Computed values

Zn₂SnTl₂Te₄ [C2/m]
functional: HSE06 hybrid DFT
mean distance between the thallium site and the 14 closest atoms: 3.924 Å